- the reaction Al(C2H5)3* → Al(C2H5)2* + C2H5* on Al-terminated γ-TiAl(110) precovered with 8.8 Cl per nm², 1.37 nm² cell: rev-vdW-DF2 (remark: the surface itself rearranges; counts from the reactant's rearranged layer; the top may be too high, as its layer is in a higher form than the reactant's; the search may have missed a lower arrangement of the layer; may include a further rebuilding of the surface; the layer is metastable) transition-state Al–C bond length for the bond being broken 3.42 Å, ν‡ (magnitude of the imaginary frequency, fixed slab) 43 1/cm, q$_{Bader}$(ads) at the TS 0.16 e, zero-point energy contribution to the forward activation barrier 0.04 eV
- CH$_{3}$CH(CH$_{2}$)CH$_{3}$ transfer from Al(CH$_{3}$CH(CH$_{2}$)CH$_{3}$)3Cl* to the Al/Ru-terminated RuAl(110) surface to give Al(CH$_{3}$CH(CH$_{2}$)CH$_{3}$)2Cl* and CH$_{3}$CH(CH$_{2}$)CH$_{3}$*: rev-vdW-DF2 (remark: a lower path, on which other bonds change too, may exist) transition-state Al–C bond length for the bond being broken 2.30 Å, ν‡ (magnitude of the imaginary frequency, fixed slab) 394 1/cm, q$_{Bader}$(ads) at the TS -0.40 e, zero-point energy contribution to the forward activation barrier -0.06 eV